Simulation summary

- Sn2Ge3Si7 (Cm), Ga on the Ge site (GaGe) (next to 2 Ge and 2 Si), 1 in 9: vdW-DF3-opt2 computed energy separation between the highest filled and lowest empty states 0.000 eV